Computed values

Q: What does r2SCAN on HSE06 geometries give for an interstitial C atom in baddeleyite (ZrO2) (charge +1, spin 1/2, about C1 symmetry, nucleus: Zr with 7 O at 2.04 to 2.26 Å, 3.02 Å from the atom with the most spin) (remark: this charge is never the stable one; the isotropic part lacks core polarization; in a test radical the isotropic part was over 25% off the all-electron value)?
A: The axial ⁹¹Zr hyperfine coupling b (A∥ = a + 2b) is -2.36 MHz.

Task: estimate the PBE0-D3(BJ)//ωB97X-D3(BJ) result for dissociative electron attachment to gas-phase NbF2Cl yielding F⁻ and NbFCl (remark: not checked against measurements).
Answer: thermochemical threshold energy at 0 K 2.55 eV

Q: What does rev-vdW-DF2//r2SCAN+rVV10 give for tricarbonyl(cycloheptatriene)molybdenum adsorbed on clean Cu(111) surface (cell footprint 0.88 nm²) (remark: this method missed its lab check on desorption; the adsorbed molecule has a nearly broken bond)?
A: The molecular adsorption energy (negative if bound) is -0.82 eV.

Task: estimate the r2SCAN meta-GGA result for an interstitial K atom in monoclinic Ga2O3 (in the most stable geometry along its diffusion pathway) (remark: a rival form or path lies close; not checked against measurements).
Answer: relaxation volume (charge +1, Fermi level at the valence band top) 21.3 Å³ and relaxation volume (charge +1, Fermi level at the conduction band bottom) 28.5 Å³

Task: estimate the r2SCAN with HSE06 band edges + a polaron self-interaction correction result for a Zr dopant on an Al site in YAG (Al5Y3O12) (Wyckoff site 16a, coordination number 6 with O ligands, mean distance 1.92 Å, optimal growth conditions for this dopant, elemental-referenced chemical potentials -0.78 eV (Zr) and -0.53 eV (Al)) (remark: not checked against measurements).
Answer: formation energy with Fermi level at valence band top (charge 0) 1.32 eV

Q: What does r2SCAN+rVV10 give for regular Si-O bond near the a-La2O3/a-SiO2 interface (2.7 Å into the amorphous SiO2 from interface 1, total charge 0, reaction: Si-O + H2O → Si-OH + H-O) (remark: one path at one site in one model; more than one step, with one saddle converged; not checked against measurements)?
A: The forward barrier is 0.09 eV and the reverse barrier is 1.66 eV.

Q: What does B3LYP-D4/C-PCM give for the fourth transition state in the aqueous cleavage of the Y-O bond of Y(OH)2(H2O)-OY(OH)2(H2O) (a cluster model of Y2O3) by H3PO4 (3 further explicit waters, etchant at 1 mol/L, a path on which the metal first binds the new group; at this point: H transfer)?
A: The Y-O distance (bond to the leaving group) is 2.303 Å and the magnitude of the imaginary frequency is 419 cm-1.

Q: What does r2SCAN meta-GGA give for Ru on Ta's site in amorphous Ta4N (mean over sites) (remark: not checked against measurements; a learned potential made the glass; sites were chosen for an easy hop of the host's atom)?
A: The barrier to hop into a neighbouring Ta vacancy is 1.35 eV.

Q: What does r2SCAN + a Boltzmann size-effect model give for alpha-YAl3 (Fuchs–Sondheimer p = 0, no grain-boundary scattering, averaged over orientations) (remark: not checked against measurements; its bulk resistivity comes from a calculation that missed its lab check)?
A: The square-wire resistivity at 295 K (5 nm wide) is 62.0 μΩ cm, the square-wire resistivity at 295 K (10 nm wide) is 39.9 μΩ cm, the square-wire resistivity at 295 K (20 nm wide) is 28.7 μΩ cm and the square-wire resistivity at 295 K (50 nm wide) is 22.1 μΩ cm.

Task: estimate the r2SCAN-D4/SMD//B3LYP-D4 result for NH3-mediated Si–O bond scission in the SiO2 model cluster SiF3-OSi(OH)3 in water (3 additional explicit water molecules, 1 M etchant, associative mechanism) (remark: this method missed its lab check; in ωB97M-V/SMD it lies below a neighboring minimum, so is no barrier from that side).
Answer: Gibbs energy of the third transition state relative to the separated reactants (2 H transfers, 25 °C) -2.2 kJ/mol and Gibbs energy of the fourth transition state relative to the separated reactants (H transfer, 25 °C) -2.8 kJ/mol

Task: estimate the r2SCAN+rVV10 result for the reaction Hf(NMe2)4 → C8H23HfN4* + H* (by C-H scission; Hf(NMe2)4 = tetrakis(dimethylamido)hafnium) at a full inhibitor layer of benzaldehyde (bound by benzaldehyde → C7H5O* + ½ H2; 2.5 per nm²) on clean Ru(0001) surface (cell footprint 1.57 nm²) (remark: not checked against measurements; the inhibitors move aside, over an unknown barrier).
Answer: transition-state energy (relative to the separated reactants) -0.53 eV, activation barrier (from the adsorbed state) 0.40 eV, shift of the transition-state energy by the inhibitor (inhibited less uninhibited surface, each at its best site) 3.04 eV and reaction energy (from the separated reactants to the adsorbed products) -1.21 eV

Q: What does B2GP-PLYP-D3(BJ)//ωB97X-D3(BJ) give for the gas-phase dissociative electron attachment e⁻ + NMe2Pr → (CH3)2NCH2CH2⁻ + CH3 (parent molecule: N,N-dimethylpropylamine) (remark: not checked against measurements)?
A: The thermochemical threshold energy at 0 K is 3.53 eV.